Simulation summary

orthorhombic ScAuGe in Pnma by r²SCAN+D4 => density 9.68 g/cm³, density of states at the Fermi energy 0.119 per eV per atom
tetragonal Nd2V3O10 in I4/mmm by r2SCAN => heat of formation -2.97 eV per atom
monoclinic MnScN2 in P2_1/c by r2SCAN => theoretical band gap 0.29 eV
monoclinic Lu2MoO5 in C2/m by r2SCAN (remark: the magnetic order is undecided) => net magnetization 0.04 μB per atom
orthorhombic CrAl2 in Cmcm by r2SCAN => average volume per atom 14.8 A^3/atom
BaPdO2 in Pnma by HSE06 => theoretical lowest direct bandgap 3.44 eV
monoclinic Sr2YPSe6 in P2_1 by r2SCAN => average volume per atom 29.9 A^3/atom
orthorhombic Fe2Rh in Cmmm by r²SCAN+DMFT at 600 K with a fixed double counting, paramagnetic => E_g (DMFT, paramagnetic) 0.0 eV, max. local √⟨m_z²⟩ (DMFT) 2.80 μ_B, max. long-lived local moment m_z (DMFT, PM phase) 2.57 μ_B